DFT results

r2SCAN predicts that an In atom (with a share of the trapped electrons; neighbours O at 2.11, 2.14, 2.22 and 2.28 Å; nearest metal In at 3.09 Å; 3.44 Å from the defect) at interstitial H (charge -1; as a hydroxyl; nearest metals In at 2.5 Å, In at 2.6 Å, Zn at 2.6 Å, Zn at 2.7 Å and In at 2.9 Å) in amorphous 5:1:6 indium-gallium-zinc oxide (remark: a learned potential made the glass; it may ionize in a larger cell; metals trap two of the electrons, and in HSE06 such forms are almost never as stable as charge +1; includes a lasting rearrangement of the glass) has a Δns in the atomic sphere relative to the same atom without the defect of 0.06.